1. ScSi (space group Cmcm), interstitial Si: r2SCAN + dilute-defect thermodynamics (remark: not checked against measurements) effective formation energy at low temperature (stoichiometric crystal) 3.36 eV